When a short-circuited Cu(001)/wurtzite AlN(0001)/Cu(001) capacitor (8 cation planes thick, fcc Cu strained to fit the film, abrupt single-domain model, at the interface that the polarization points away from) is calculated with r2SCAN+rVV10 (remark: not checked against measurements; the electrode is strained by up to 6.4%), the interplanar distance from the film's interfacial cation layer to the nearest electrode plane is 2.42 angstrom, the intralayer buckling of the electrode's 1st layer is 0.05 angstrom, the net charge of the nearer electrode half by Bader partitioning, normalised to interface area is 3.28 e/nm², the Bader atomic charge averaged over the film's outermost N atoms is -2.14 e and the maximum protrusion of film nitrogen beyond the film's outermost cations is 0.63 angstrom.
We ran PBEsol ΔSCF on r2SCAN+rVV10 geometries on a Nb atom (bonded to 5 Cl, and to 3 Rh of the surface) of intact adsorbed NbCl5 on pristine Rh(111) (1.01 nm⁻² coverage) (remark: not checked against measurements; at best metastable, as a reacted form is lower; less sure for a transition metal in a compound) and found that its ΔBE(Nb 3d5/2) vs. Nb bonded to 5 Cl in gas-phase NbCl$_{5}$, after adding the work function Φ of the adsorbate-free surface is -4.45 eV.